Simulation summary

With LAK, we obtain for In2Ga3Al2P7 [R3m] a theoretical maximum gap around the Fermi energy of 1.882 eV and a theoretical occupied-unoccupied gap of 1.882 eV.